Computed values

H$_2$S adsorbate on a clean NiO(100) substrate, associative (non-dissociative) adsorption at 0.73 nm⁻² by rev-vdW-DF2//r2SCAN+rVV10 (remark: not checked against measurements; no Hubbard U) => E$_{ads}$ (negative for stable adsorption) -0.68 eV
gas-phase reaction NbF$_5$ + N$_2$H$_4$ → Nb(NH$_2$NH)F$_4$ + HF by ωB97X-D3(BJ) => entropy of reaction at 298 K and 1 bar -25.2 J/(mol K), zero-point energy difference (products minus reactants) -5.9 kJ/mol
a free-standing (001) film of 6 cation layers cut from polar orthorhombic (Pca21) HfO2, polar axis c, at -3% biaxial strain, with 1 × (OH⁻ added on the positive face and H⁺ added on the negative face) per 25 Å² cell by r2SCAN on r2SCAN+rVV10 geometries (remark: not checked against measurements) => surface energy γ (mean of both faces, relative to the equally strained crystal and free H2O at 0 K) 1.36 J/m^2, energy relative to the bulk monoclinic (P21/c) phase without strain and free H2O at 0 K 525.4 meV per cation, relative energy of the identically strained bulk counterpart (unstrained monoclinic P21/c bulk taken as zero) 176.8 meV per cation
titanium nitride (TiN) [Fm$\bar{3}$m], C on N's site at the top of the slip by 1/2[1-10] on (110) by r²SCAN (remark: not checked against measurements) => E$_{seg}$ at the site nearest the fault plane, negative for binding 0.454 eV, E$_{seg}$ at the most stable site near the fault, negative for binding -0.086 eV
gaseous RhCp(PF3)⁻, anion of: (cyclopentadienyl)(trifluorophosphine)rhodium by ωB97M-V//ωB97X-D3(BJ) => spin multiplicity of the ground state 2
amorphous In-Ga-Zn oxide (In:Ga:Zn = 4:2:3), O atom (bonded to 2 In, 1 Ga and 1 Zn; to 1 In, 1 Ga and 1 Zn without the defect; 2.44 Å from the defect) at interstitial H (charge -1; as H on metal; nearest metals In at 1.9 Å, Ga at 2.0 Å, Ga at 2.1 Å, Ga at 2.8 Å and Zn at 3.4 Å) by HSE06 on r2SCAN geometries (remark: such values missed their lab check; a learned potential made the glass; usually not the lowest form at this charge) => ¹⁷O C_Q 2.47 MHz
clean ruthenium (0001) surface, reaction Ru(dmpd)2 → C14H21Ru* + H* (by C-H scission; Ru(dmpd)2 = bis(2,4-dimethylpentadienyl)ruthenium) at a full inhibitor layer of bis(dimethylamino)dimethylsilane (bound by SiMe2(NMe2)2 → SiC6H17N2* + ½ H2; 1.9 per nm²), 1.57 nm² supercell, gas pressure 10 Pa by transition-state theory on rev-vdW-DF2//r2SCAN+rVV10 (remark: not checked against measurements; a product has no bond to the surface, and might desorb; the inhibitors move aside, over an unknown barrier; with estimated vibrations) => log10 of the backward rate constant (s⁻¹) at 250 °C 6.6
Zr silicate Zr-O scission by HF with H$_3$O⁺ (aqueous, cluster model Zr(OH)$_3$-OSi(OH)$_3$), route starting with metal binding of the new group, in 1 M pre-associated etchant with 3 extra explicit solvent waters by LC-ωPBE-D3(BJ)/SMD//B3LYP-D4 (remark: this method missed its lab check; the metal has fewer neighbors than in many solids, so may react far more easily than its film; the metal may hold too few waters; ωB97M-V's barriers on metals are below measured ones; forms with a further bridge, which can be much lower, were left out) => activation free energy at 25 °C (largest rise from the reactants or any earlier minimum) 62.9 kJ/mol, common logarithm of the transition-state theory (TST) rate per bond per second with 1 molar pre-associated etchant at 25 °C 1.8
amorphous Ga-Zn mixed oxide with a molar Ga-to-Zn ratio of 2:1, O atom (neighbours Ga at 1.80 Å (which has 4 O), Zn at 1.88 Å (4 O), Ga at 2.02 Å (5 O)), melt-quench model no. 1, without defects by r2SCAN ΔSCF (remark: not checked against measurements; a learned potential made the glass) => O 1s core-level shift (CLS) from the mean O binding energy in the pristine film -0.10 eV
gas-phase silylation MoHCp(CO)3 + SiH4 → Mo(SiH3)Cp(CO)3 + H2 by ωB97X-D3(BJ) => entropy of reaction at 298 K and 1 bar -32.8 J/(mol K), zero-point energy difference (products minus reactants) -5.6 kJ/mol
shorted capacitor of wurtzite Al0.67Sc0.33N (0001) on Pt(111) and under Al(111), 8 cation planes thick, ordered alloy with zigzag chains of the rarer cation, fcc Pt and fcc Al strained to fit the film, abrupt single-domain model, polarized away from the top interface by PBEsol with a finer k-mesh on r2SCAN+rVV10 geometries (remark: the same calculation in HSE06 missed its lab check; an electrode reconstructed) => E$_C$ − E$_F$ at the interface that the polarisation points away from 0.85 eV, Φ$_n$ (P pointing toward the interface) 1.93 eV, p-type Schottky barrier with polarisation pointing away from the interface 2.13 eV, p-type SBH (polarization into the interface) 1.05 eV
N(CH$_3$)$_2$* decomposition to CH$_3$NCH$_2$* + H* on the Si termination of C49-TiSi$_2$(021) in the a < c < b cell setting by RPBE//rev-vdW-DF2 => E$_a$ from the adsorbed reactant 1.50 eV
silicon (Si), B$_\text{Si}$-Au$_\text{Si}$ associate, charge +1, spin 1/2, about C3v symmetry, nucleus: Si with 4 Si at 2.35 to 2.38 Å, 6.2 Å from the atom with the most spin, mean of 3 alike by PBEsol on HSE06 geometries (remark: sensitive to the k-mesh) => N↑ − N↓ in the atom's Voronoi cell 0.024 electrons
amorphous SiO$_2$ with a surface F coverage of 4.1 nm⁻², etch step (*O)SiF3 + CH3F(g) → *OCH3 + SiF4(g) (CH3F breaking the last Si-O back bond; once the site has reacted with 1 HF), at the silicon atom originally bound to fluorine at 1.56, 1.57 and 1.57 Å and to oxygen at 1.61 Å, with the 1.61 Å bond being cleaved, 1.45 nm² slab model by HSE06-D3(BJ)//r2SCAN+rVV10 with a CCSD(T) cluster correction (remark: not checked against measurements; a better way to the gas may need less; one patch of a glass that a learned potential made; one site of one small amorphous model; the surface is metastable, as it has a lower form) => desorption energy E$_{des}$ of the volatile product 0.37 eV
molybdenum (110) surface with an ordered (2×1) oxygen adlayer in three-fold hollows at half-monolayer coverage, reaction Hf(NMe2)4 → C8H23HfN4* + H* (by C-H scission, on the surface's metal atoms; Hf(NMe2)4 = tetrakis(dimethylamido)hafnium), A = 1.12 nm² per cell by r2SCAN+rVV10 (remark: crowded by its periodic images; other bonds change too) => C–H separation at the saddle point for the bond that breaks 1.63 Å, lower bound on the magnitude of the imaginary vibrational frequency at the transition state 682 1/cm
zircon-type ZrSiO$_4$, point defect V$_\text{Zr}$, lowest-energy structure taken separately for each charge by DD-r2SCAN (remark: a doubtful state; not checked against measurements) => transition level (-2/-4) above E$_v$ 2.67 eV, dε(-2/-4)/dP, referenced to the VBM 20 meV/GPa, ∂(E$_{CBM}$ − ε(-2/-4))/∂P 7 meV/GPa
the gas-phase reaction Al(iPr-amd)(CH3)2 → Al(CH3CH(CH3)NC(CH2)NCH(CH3)CH3)(CH3) + CH4, iPr-amd: N,N'-diisopropylacetamidinate by RPBE//PBE0-D3(BJ) (remark: the same calculation in ωB97M-V missed its lab check on main-group barriers) => activation enthalpy at 298 K (one step) 247.0 kJ/mol
Si$_2$H$_6$* → 2 SiH$_3$* on Ni/Si-terminated NiSi(111) by RPBE//rev-vdW-DF2 (remark: not checked against measurements) => energy of reaction with all species adsorbed separately -1.56 eV
wurtzite AlN doped with B (16.7% of all cation sites), with the dopants filling adjacent c-planes in sequence, stress-free Al$_{40}$B$_8$N$_{48}$ supercell, coherent polarization reversal via the layered hexagonal structure by HSE06 on r2SCAN+rVV10 geometries => computed band gap E$_g$ (at the transition state) 3.83 eV
gaseous MnCl2, name: manganese dichloride by ωB97M-V//ωB97X-D3(BJ) (remark: not checked against measurements) => adiabatic ionization energy 10.76 eV, vertical electron affinity EA_v 1.59 eV, adiabatic electron affinity (AEA) 1.62 eV, vertical detachment energy (VDE) of the anion 1.64 eV
Co(0001) whose terrace holds 1.2 Cl atoms per nm², etch step *CoCl2 + *Cl → CoCl3(g) (the Co is an adatom, and takes Cl from the terrace), surface area of 0.84 nm² per cell by rev-vdW-DF2//r2SCAN+rVV10 (remark: not checked against measurements; the open-shell product is less sure) => reaction energy including product desorption 4.33 eV, desorption energy of the product molecule 3.99 eV
reaction CoCl$_2$(NH$_2$)(g) + e⁻ → CoCl(NH$_2$)⁺(g) + Cl(g) + 2e⁻ by r2SCAN-D4//ωB97X-D3(BJ) (remark: not checked against measurements; a ground state's spin is unsure) => thermochemical threshold E$_{th}$(0 K) 11.78 eV
4H-silicon carbide, F$_\text{C}$-B$_\text{C}$ associate, 4H polytype, charge +1, spin 1/2, on the quasi-cubic site of C and the quasi-cubic site of C, about C1 symmetry, nucleus: Si with 3 C at 1.84 to 1.86 Å, with the most spin by PBEsol on HSE06 geometries (remark: this charge is never the stable one) => N↑ − N↓ in the atom's Voronoi cell 0.275 electrons
product complex of the gas-phase ligand exchange MoO2Cl2 + Al(N(CH3)2)3 → MoO2(N(CH3)2)Cl + Al(N(CH3)2)2Cl, calculated as a singlet by ωB97X-D3(BJ) => separation of the aluminum and chlorine atoms between which the reaction forms a bond 2.14 Å, Mayer bond order of the Al–Cl bond formed in the reaction 1.08
diamond (carbon), point defect S$_\text{C}$, charge state +2, free-carrier scattering neglected, defect concentration 1 × 10²⁰ cm⁻³, T = 300 K, RTA by r2SCAN + T-matrix and Boltzmann transport (remark: this method missed its lab check on dopants that give free carriers) => frequency at which the cumulative κ$_L$ reaches 50% of its total 7.2 THz, mean free path below which phonons carry 50% of the heat 1200 nm
amorphous In-Zn mixed oxide with a molar In-to-Zn ratio of 1:1, O atom (bonded to 3 In and 1 Zn; 2.82 Å from the defect) at an O vacancy (charge +2; the missing O was bonded to 2 In and 2 Zn; nearest metals Zn at 2.1 Å, In at 2.3 Å, In at 2.5 Å, Zn at 3.0 Å and Zn at 3.1 Å) by r²SCAN (remark: not checked against measurements; a learned potential made the glass; without the cell's charged background, about 0.2 eV higher per unit of positive charge; with the core hole its sign may differ) => ΔE$_B$(O 1s, initial state) with respect to the pristine-film O average 0.23 eV, O 1s binding energy shift in the initial-state approximation, relative to the same atom without the defect 0.27 eV
clean (110) surface of InP, reaction Bi (adatom) + P (top layer) → Bi (top layer) + P (adatom) (an adatom's exchange into the top layer), A = 1.47 nm² per surface cell by r2SCAN+rVV10 (remark: not checked against measurements; a lower path may exist) => reaction barrier 1.44 eV, reverse barrier 0.84 eV
non-crystalline InGaZnO$_4$, O atom (bonded to 2 In, 1 Ga and 1 Zn; 3.49 Å from the defect) at interstitial H (charge -1; as a hydroxyl; nearest metals Ga at 2.3 Å, Ga at 2.4 Å, Zn at 2.4 Å, In at 2.6 Å and Zn at 2.7 Å) by r²SCAN (remark: not checked against measurements; a learned potential made the glass; it may ionize in a larger cell; metals trap two of the electrons, and in HSE06 such forms are almost never as stable as charge +1; includes a lasting rearrangement of the glass; without the cell's charged background, about 0.2 eV higher per unit of positive charge; with the core hole its sign may differ) => ΔE$_B$(O 1s, initial state) with respect to the pristine-film O average -0.33 eV, O 1s binding energy shift in the initial-state approximation, relative to the same atom without the defect 0.00 eV
organosilica glass (SiCOH) with Si:CH3 = 3:2 (model composition Si$_{27}$C$_{18}$O$_{45}$H$_{54}$), reaction Si-O + CH3OH → Si-OCH3 + H-O of one molecule with one Si-O bond, one representative site, d(Si–O) = 1.62 Å, ∠Si–O–Si = 145°, attacked Si bound to 4 O, leaving O to 2 Si by r2SCAN on r2SCAN+rVV10 geometries (remark: not checked against measurements; the glass is a bond-switching model) => energy of the pre-reaction complex relative to the gas-phase molecule and the bare glass -0.24 eV
dissociation of adsorbed CHCHCHCCH into adsorbed CHCHCHC and CH on the Si-terminated CoSi$_2$(111) surface by harmonic transition-state theory on rev-vdW-DF2 (remark: this method missed its lab check on barriers; the surface itself rearranges) => 200 °C forward rate constant, log10(k/s⁻¹) -8.5, 300 °C forward rate constant, log10(k/s⁻¹) -4.7, 400 °C forward rate constant, log10(k/s⁻¹) -2.0, log10 of the reverse rate constant in s⁻¹ at 300 °C, per site at unit coverages 7.9
gaseous Rh(CO)(NO), name: carbonyl(nitrosyl)rhodium by ωB97M-V//ωB97X-D3(BJ) => Rh 4d character of the orbital vacated on vertical ionization 76 %, Rh 5s character of the orbital vacated on vertical ionization 11 %, √⟨r²⟩ of the orbital emptied upon vertical ionization 1.3 Å
AlN(10$\bar{1}$0) fully covered with Al–NH$_2$ and N–H groups (one adsorbate per top-layer Al or N), band of the Al-N stretch of NH2 bonded to Al and Hf (mixed with the motion of the slab's own bonds; one mode per cell) at the reacting site after the step N-H* + Hf(NMe2)4 → N-Hf(NMe2)3* + HNMe2, in-plane cell area of 0.9 nm² by rev-vdW-DF2 (remark: not checked against measurements; the product may have lower forms) => infrared intensity I$_⊥$ (per cell, field perpendicular to the surface plane) 21 km/mol